| Compound | Space group | Functional | Result |
|---|---|---|---|
| Hf2CoPd | C2/m | r²SCAN | absolute value of the nuclear quadrupole coupling constant of palladium 125 MHz; frequency of the uppermost Pd NQR line 37.0 MHz |
| Li6Pt2Cu | R-3m | r²SCAN | absolute value of the nuclear quadrupole coupling constant of copper 38.8 MHz; frequency of the uppermost Cu NQR line 19.4 MHz |
| CaLaPd2In4 | Amm2 | r²SCAN | absolute value of the nuclear quadrupole coupling constant of lanthanum 40.5 MHz; frequency of the uppermost La NQR line 8.66 MHz |
| Sr2Mn(BO3)2 | R-3m | r2SCAN+U | absolute value of the nuclear quadrupole coupling constant of manganese 14.3 MHz; frequency of the uppermost Mn NQR line 4.30 MHz; Vzz(B) 2.70 ×10²¹ V/m²; EFG asymmetry parameter η at the B site 0.00; absolute value of the nuclear quadrupole coupling constant of boron 2.65 MHz; frequency of the uppermost B NQR line 1.33 MHz |
| CuNiI4 | C2 | r2SCAN+U+rVV10 | absolute value of the nuclear quadrupole coupling constant of nickel 20.9 MHz; frequency of the uppermost Ni NQR line 11.2 MHz |
| Ru2GeSb | Pmc21 | r²SCAN | absolute value of the nuclear quadrupole coupling constant of antimony 220 MHz; frequency of the uppermost Sb NQR line 59.7 MHz |
| EuPaAs2 | R-3m | r2SCAN+rVV10 | absolute value of the nuclear quadrupole coupling constant of arsenic 7.18 MHz; frequency of the uppermost As NQR line 3.59 MHz |
| LaAu5In | I-4m2 | r²SCAN | absolute value of the nuclear quadrupole coupling constant of indium 105 MHz; frequency of the uppermost In NQR line 17.5 MHz |
| Ta2VMo | P4/mmm | r²SCAN | absolute value of the nuclear quadrupole coupling constant of vanadium 0.119 MHz; frequency of the uppermost V NQR line 0.026 MHz; Vzz(Mo) -1.07 ×10²¹ V/m²; EFG asymmetry parameter η at the Mo site 0.00; absolute value of the nuclear quadrupole coupling constant of molybdenum 0.567 MHz; frequency of the uppermost Mo NQR line 0.170 MHz |
| Ni3Zn2As | R-3m | r²SCAN | absolute value of the nuclear quadrupole coupling constant of zinc 12.9 MHz; frequency of the uppermost Zn NQR line 3.88 MHz; Vzz(As) -12.0 ×10²¹ V/m²; EFG asymmetry parameter η at the As site 0.00; absolute value of the nuclear quadrupole coupling constant of arsenic 90.4 MHz; frequency of the uppermost As NQR line 45.2 MHz |
| Ti2VRh5 | Pbam | r²SCAN | absolute value of the nuclear quadrupole coupling constant of vanadium 3.29 MHz; frequency of the uppermost V NQR line 0.677 MHz |
| PbFCl-type EuIF | - | r2SCAN+rVV10 | absolute value of the nuclear quadrupole coupling constant of iodine 77.0 MHz; frequency of the uppermost I NQR line 23.1 MHz; Vzz(F) -0.25 ×10²¹ V/m²; EFG asymmetry parameter η at the F site 0.00 |